Computed values

Task: estimate the PBE0 result for HfSrO3 (space group P4mm, tetragonal).
Answer: V/N 14.0 A^3/atom

Task: estimate the r²SCAN result for Pd2OF2 (space group C2/c, monoclinic).
Answer: V/N 13.4 A^3/atom